Computed values

1. WRuO$_5$ [#15]: DFT-PBEsol density 5.826 g/cm3, mean nearest-neighbor separation 1.847 Å, unit cell dimension a 7.030 Å, unit-cell parameter b 8.618 Å, c-axis length 7.366 Å, conventional unit-cell parameter β 111.2 deg
2. HgYSTe [#166]: r2SCAN+rVV10 density 6.688 g/cm3, mean nearest-neighbor separation 2.901 Å, unit cell dimension a 4.422 Å, c-axis length 39.52 Å, mean distance between the mercury site and the 4 closest atoms 3.145 Å